{"compound": "AlPN2", "space_group": "P-4m2", "method": "DFT (LDA)", "remark": "doubtful: it includes the strain energy of another functional's geometry", "formation energy from the elements [eV atom⁻¹]": -0.32}
{"compound": "Hg3Cd2S2Te3", "space_group": "R3m", "method": "r2SCAN+rVV10", "formation energy from the elements [eV atom⁻¹]": -0.35}
{"compound": "YBa2SbO6", "space_group": "R-3", "method": "hybrid DFT (HSE06)", "remark": "doubtful: it includes the strain energy of another functional's geometry", "formation energy from the elements [eV atom⁻¹]": -2.82}
{"compound": "Al4PbSb4S", "space_group": "R3m", "method": "r2SCAN+rVV10", "formation energy from the elements [eV atom⁻¹]": -0.27}
{"compound": "InTi2N", "space_group": "R-3m", "method": "optB88-vdW", "remark": "doubtful: it includes the strain energy of another functional's geometry", "formation energy from the elements [eV atom⁻¹]": -1.15}
{"compound": "MnCa2O3", "space_group": "P-3m1", "method": "optB88-vdW", "remark": "doubtful: it includes the strain energy of another functional's geometry", "formation energy from the elements [eV atom⁻¹]": -2.69}
{"compound": "Sc3NiAu2", "space_group": "P4/mmm", "method": "hybrid DFT (HSE06)", "remark": "doubtful: it includes the strain energy of another functional's geometry", "formation energy from the elements [eV atom⁻¹]": -0.71}
{"compound": "HfTi2AlB", "space_group": "P4/mmm", "method": "PET-MAD-S 1.6 (machine-learned potential)", "formation energy from the elements [eV atom⁻¹]": -0.39}